Calculated properties

Formula; Case; Theory; Remark; ¹⁷O quadrupolar coupling constant C_Q [MHz]; EFG asymmetry parameter η
non-crystalline In-Ga oxide of metal composition In:Ga = 1:1; "O atom (bonded to 1 In and 1 Ga; to 1 In and 2 Ga without the defect; 2.92 Å from the defect) at an O vacancy holding two H (charge +2; as one H on metal and a hydroxyl; the missing O was bonded to 2 In and 1 Ga; nearest metals Ga at 1.8 Å, In at 2.3 Å, In at 2.9 Å, In at 3.7 Å and Ga at 3.7 Å)"; r2SCAN; "such values missed their lab check; a learned potential made the glass"; -5.36; 0.85